DFT results

According to HSEsol, a neutral missing As atom in a sheet of SrGe₂As₂ (35-atom supercell) (remark: doubtful) has an electron affinity of 4.23 eV.